Simulation summary

rev-vdW-DF2 predicts that the band of the antisymmetric Ge-H stretch of GeH2 bonded to two Ge (2 modes per cell) at the reacting site before the step H* + H* → H2(g) (with both atoms from the first of two neighbouring top atoms that aren't dimerised (GeH-H and GeH-H); each site atom also has an outer H) on H-covered Ge(001)-2×1 (2.6 nm² cell) (remark: not checked against measurements) has an IR intensity per cell with the field normal to the surface of 11 km/mol.
HSE06+rVV10 on r2SCAN+rVV10 geometries gives one cobalt atom on an unsupported GaSe monolayer with one selenium vacancy on the upper side (remark: not checked against measurements; a trap on the path costs more to leave; from below, a trap on the path costs more to leave; leaving the opening costs more) a through-sheet diffusion barrier from above, starting at the landing site of 1.22 eV and a through-layer migration barrier for an atom landing on the lower face, relative to its landing site of 0.00 eV.
DFT (LDA) predicts that Ba-doped polar orthorhombic Hf₀.₅Zr₀.₅O₂ (Pca2₁) with Ba on 6.25% of cation sites and charge-compensating vacancies on 3.12% of O sites ((001) film with εxx = εyy = +2% in the film plane, one quasirandom Hf₁₅Zr₁₅Ba₂O₆₂ supercell, monodomain, index 1 for the long axis, index 3 for the polarization direction relative to fluorite) (remark: not checked against measurements) has an elastic modulus C11 of 286 GPa, an elastic modulus C22 of 312 GPa, an elastic modulus C33 of 306 GPa, an elastic modulus C23 of 94 GPa, an elastic modulus C13 of 87 GPa and an elastic modulus C12 of 88 GPa.
ωB97M-V//ωB97X-D3(BJ) gives the gas-phase dissociation RhCp(NCMe) → Rh(NCMe) + Cp (NCMe: acetonitrile) (remark: not checked against measurements) a ΔE_diss(0 K) of 3.01 eV.
DFT-r2SCAN gives Cl on O's site in amorphous In-Zn oxide (In:Zn = 2:1) (at an O site originally bonded to In at 2.07 Å, In at 2.15 Å, In at 2.23 Å, In at 2.52 Å, Fermi level at the conduction band minimum, against ½Cl2 and ½O2) (remark: a learned potential made the glass; not checked against measurements; one site in one model; in a larger cell the conduction band may take its electrons; the ion has left its site, so it's more like an interstitial near a neutral vacancy; includes a lasting rearrangement of the glass) a defect formation energy, q = -1 of 2.89 eV.
HSE06 on r2SCAN+rVV10 geometries gives a (001)-oriented TiO₂/GeO₂ superlattice in the rutile structure (5:1 cation layers per repeat, no external stress) (remark: not checked against measurements) a formation energy from 0.833 rutile TiO₂ and 0.167 rutile GeO₂ of 42.2 meV per formula unit.
DD-RSH-CAM gives a Sc substitutional on Te (Sc_{Te}) in paratellurite (TeO₂) (remark: this charge state isn't settled) a nearest-neighbour Sc–O distance, charge state +3 of 2.07 angstrom, a magnitude of the Sc displacement from its lattice site for defect charge +3 of 1.29 angstrom, a nearest-neighbour Sc–O distance, charge state +2 of 2.05 angstrom, a magnitude of the Sc displacement from its lattice site for defect charge +2 of 0.77 angstrom, a nearest-neighbour Sc–O distance, charge state -1 of 1.92 angstrom and a magnitude of the Sc displacement from its lattice site for defect charge -1 of 0.10 angstrom.
r2SCAN+rVV10 gives the 180° ferroelectric domain wall parallel to (010) in the polar orthorhombic (Pca2_1) phase of Hf₀.₅₀₀Zr₀.₅₀₀O₂ (Pbca-type wall with reversal of the tetragonal pattern, polar layer facing polar layer, one random supercell of 168 sites) (remark: not checked against measurements) a domain wall energy of -31 mJ/m² and a mean barrier for the wall to move one step, held flat (with oxygen crossing the cation plane) of 235 mJ/m².
G0W0 from r2SCAN + r2SCAN relaxation energies predicts that Ta on B's site in BN in F-43m (remark: spin-orbit coupling matters here, and is left out; less sure for a partly filled d or f shell; the host's gap may be too narrow; not converged with the cell's size; not checked against measurements) has a (+1/+2) CTL above the VBM of 2.85 eV.
r2SCAN-D4//ωB97X-D3(BJ) gives the gas-phase dissociative electron attachment e⁻ + RuHF2 → RuHF⁻ + F (remark: not checked against measurements) a 0 K thermochemical threshold energy of 3.28 eV.
ωB97X-D3(BJ) gives the gas-phase oxidative addition Ir(acac)(CO) + CH3CH2I → Ir(C2H5)(acac)I(CO) (acac: acetylacetonate) a ΔS_rxn at 298 K and 1 bar of -183.0 J/(mol K) and a change in zero-point energy on reaction of 4.3 kJ/mol.
DFT-r2SCAN gives an O vacancy near the interface of amorphous HfO2 on amorphous InGaZn4O7 (1.0 Å into the amorphous HfO2 from interface 1, at a site bonded to 2 Hf + 1 Zn) (remark: one site in one model; one charge is only metastable; the defect moves or rebonds away from this site; not converged with the cell's size; a lower structure may be missing; the same calculation in HSE06 missed its lab check) a (+2/0) charge transition level above the a-InGaZn₄O₇ VBM of 2.99 eV.
r2SCAN+rVV10 predicts that WF₆ adsorbed on bare bixbyite-structured In₂O₃(111) (coverage 0.56 × 10¹⁴ cm⁻², molecular state) (remark: at best metastable, as a reacted form is lower in r2SCAN+rVV10) has a Q_Bader(adsorbate), net of -0.44 e and an adsorption-induced change in vacuum level, ΔE_vac of 0.82 eV.
RPBE//rev-vdW-DF2 gives the reaction Mo(C6H6)* + O* → Mo(cyclo[CCHCHCHCHCH])* + OH* on Mo(321) (remark: the barrier may be far too high, as the path may not begin at the reactant's lowest pose) an Ea relative to separately adsorbed reactants of 1.16 eV.
RPBE predicts that Si substituting for W at the coincidence interface of tetragonal WSi2(110) with Ti-terminated TiN(111) (one antisite atom per 0.71 nm², matched at 4:9 surface cells, rotated by 0.2°, TiN strained by 1.2% and 0.4%) (remark: the same calculation in r2SCAN missed its lab check; an idealized interface, with no sites tried inside the TiN; the conductor would break within itself first) has a Rice–Wang cohesion change ΔW_sep per antisite atom on the WSi₂ fracture surface (negative means embrittling, positive means strengthening) of -0.64 eV.
binary-encounter-Bethe (BEB) theory on Hartree-Fock orbitals with an ωB97M-V threshold predicts that gaseous C2H5I (name: iodoethane) (remark: not checked against measurements) has a total ionization cross section at an incident electron energy of 10 eV of 0.389 Å², a total ionization cross section at an incident electron energy of 12 eV of 1.37 Å², a total ionization cross section at an incident electron energy of 15 eV of 2.95 Å², a total ionization cross section at an incident electron energy of 20 eV of 5.50 Å², a total ionization cross section at an incident electron energy of 30 eV of 8.75 Å² and a total ionization cross section at an incident electron energy of 50 eV of 11.0 Å².